Computed values

CaSc2O4 (Cmce) / HSE (remark: or more) / HSE06-calculated hole mass m<sub>h</sub> along the highest-mass direction: 50 mₑ
RuMgLaSrO6 (Pc, no. 7) / HSE (remark: or more, without spin-orbit coupling) / HSE06-calculated hole mass m<sub>h</sub> along the highest-mass direction: 50 mₑ
KPd<sub>2</sub>O<sub>3</sub> (R-3m, #166) / HSE (remark: or more) / HSE06-calculated hole mass m<sub>h</sub> along the highest-mass direction: 50 mₑ
PbTi3O7 (P21/m) / HSE (remark: or more) / HSE06-calculated hole mass m<sub>h</sub> along the highest-mass direction: 50 mₑ / largest principal electron effective mass (HSE06): 50 mₑ
Pb<sub>2</sub>CrO<sub>5</sub> (C2/m, #12), carriers: holes / HSE (remark: or more) / HSE06-calculated hole mass m<sub>h</sub> along the highest-mass direction: 50 mₑ
Cd<sub>5</sub>Se<sub>4</sub>S (P3m1, #156) / HSE (remark: or more) / HSE06-calculated hole mass m<sub>h</sub> along the highest-mass direction: 50 mₑ